DFT results

r2SCAN+rVV10 predicts that EtSH adsorbed on bare 4H-SiC(11-20) (intact molecule, surface coverage 0.93 nm^-2) (remark: at best metastable, as a reacted form is lower in r2SCAN+rVV10) has a d$_{min}$(S_ads-Si_surf) of 2.34 angstrom, a largest S-C bond length change upon adsorption of 0.013 angstrom and a largest S-H bond length change upon adsorption of 0.010 angstrom.